Rb2HgGeSe4 [I-42m, tetragonal], ε_biax = -1.5% in the (100) plane, all other strains zero / HSE06 / calculated band gap 2.5 eV
Ga4TeS3 [P3m1, trigonal], -1.5% (0001) biaxial strain / HSE06+D3(BJ) / calculated band gap 0.6 eV
SrSc2HfO6 [R-3] / MACE-MPA-0 (machine-learned potential) / volume 15 Å³/atom
LiCaAs [P63/mmc] / r2SCAN / calculated smallest direct gap 1.817 eV
2H-CrS2 [P63/mmc] / rVV10 / lowest optical phonon at the zone centre (negative if imaginary) 24.66 cm⁻¹
ZrAgCu [I4mm, tetragonal] / r2SCAN / resistivity times mean free path, ρλ (in the basal plane) 18.20 10⁻¹⁶ Ω m² / resistivity times mean free path, ρλ (along c) 64.02 10⁻¹⁶ Ω m²
Heusler ScPd2Sn [Fm-3m, cubic] / r2SCAN / density of states within about 0.2 eV of the Fermi level 0.450 states/eV per atom / mean Fermi velocity 5.300 10⁵ m/s / Drude plasma energy (mean over directions) 4.521 eV / resistivity times mean free path, ρλ (mean over directions) 14.02 10⁻¹⁶ Ω m²
PdNiAuIn [Pmmm, orthorhombic] / HSE03 / density of states within about 0.2 eV of the Fermi level 0.190 states/eV per atom / shear modulus (Hill average) 59.60 GPa / Young's modulus (Hill average) 157.9 GPa / Poisson's ratio (Hill average) 0.325 / longitudinal speed of sound in a polycrystal 4.258 km/s / transverse speed of sound in a polycrystal 2.169 km/s
perovskite potassium tantalate / PBEsol / mean electronic relative permittivity 5.527 / long-wavelength refractive index (mean over directions) 2.351 / birefringence (extraordinary less ordinary index) 0.000 [expt.: electronic permittivity 4.592, refractive index 2.216 (single crystal)]
MgHgSi2P4 [I-4, tetragonal] / PET-MAD-S 1.6+D3(BJ) (machine-learned potential) / shear modulus (Hill average) 39.47 GPa / Young's modulus (Hill average) 101.6 GPa / elastic constant C11 119.5 GPa / elastic constant C12 63.11 GPa / elastic constant C13 62.67 GPa / elastic constant C33 103.4 GPa
Nb4B2SnAs [P-6m2, hexagonal] / PBEsol (remark: without LO-TO splitting) / highest zone-center phonon 631 cm-1
ScAg5Si [P4/mmm, tetragonal] / MS-PBEl / formation energy 0.0 eV/atom
ZrPt2S2Te4 [P3m1, trigonal], +2.25% (0001) biaxial strain / rVV10 / lowest optical phonon at the zone centre (negative if imaginary) 24.90 cm⁻¹
TiCo2Pt [P4/mmm, tetragonal], ε_biax = -2.25% in the (001) plane, all other strains zero / PBEsol+SOC / magnetic moment 0.4 μB/atom
Pd4S (tetrapalladium sulfide) [P-42_1c, tetragonal], uniaxially strained by +1.2% along [100] / r2SCAN / density of states within about 0.2 eV of the Fermi level 0.504 states/eV per atom / energy relative to the unstrained cell 0.889 meV/atom / uniaxial stress, positive in tension 1.590 GPa
Hf3TiCN3 [I4mm, tetragonal] / PBEsol / elastic constant C33 562.0 GPa / elastic constant C44 159.4 GPa / Poisson's ratio (Hill average) 0.219 / longitudinal speed of sound in a polycrystal 6.628 km/s / transverse speed of sound in a polycrystal 3.976 km/s / elastic Debye temperature 585.7 K
Ag2CdSiSTe3 [Cm] / rev-vdW-DF2 (remark: doubtful: the gap is so narrow that the bands may be inverted) / hole mass (harmonic mean over directions) 0.520 m_e
Mg3AgZn2 [P4/mmm, tetragonal] / LDA (remark: doubtful: it includes the strain energy of another functional's geometry) / formation energy -0.1 eV/atom
Pb4SSe2Te [R3m, rhombohedral] / PBE0 / calculated band gap 1.5 eV
WTiSe3Te [P3m1, trigonal] / r²SCAN-L / density of states within about 0.4 eV of the Fermi level 0.403 states/eV per atom
RbCu3Se2 [P-3m1, trigonal] / HSE06 / volume 29 Å³/atom
TaZr2 [Cmmm, orthorhombic] / PET-OMat-S (machine-learned potential) / volume 21 Å³/atom
Cd3Hg2Zn2Te7 [R3m] / PBEsol / bulk modulus 43 GPa
CaMgAu2 [P4/mmm, tetragonal] / vdW-DF / density of states within about 0.2 eV of the Fermi level 0.413 states/eV per atom / mean Fermi velocity 8.165 10⁵ m/s